We ran GFN1-xTB (tight binding) on 2H-niobium disulphide (space group P6$_3$/mmc, No. 194) ((0001) plane strained biaxially by +2.25%) (remark: doubtful: it relaxed to a cell whose proportions differ from the given one's by over 8%) and found that its calculated VBM–CBM gap is 0.00 eV. Experimentally, unstrained NbS2 (2H, P63/mmc) has a band gap of 0 eV (a metal, no gap).

When Cs$_2$LiLuI$_6$ (space group P4/mmm, No. 123) (ordered P4/mmm structure with 33% unlike-atom pairs) is calculated with revTPSS, the calculated VBM–CBM gap is 1.65 eV.